Computed values

Crystal	Space group	expt.	Theory	Result
monoclinic GaLa₂N₃	C2/c, no. 15	GaLa2N3 (phase not stated): density 6.97 g/cm³ (167 K, calculated from X-ray cell)	r2SCAN	mass density 6.92 g/cm^3; energy relative to competing phases -26 meV atom⁻¹; cohesion energy 5.43 eV atom⁻¹
MgAlON	Pca21	-	HSE06	atomic volume 11.1 Å³ per atom